DFT results

formula; theory; impurity segregation energy from the bulk [eV]
As for Si in plane 1 (site 1, with 3 Ti and 3 Si as neighbours) at a contact of amorphous Ti0.50Si0.50 on Si, sample 11; PET-MAD (a learned potential, unrelaxed); -0.371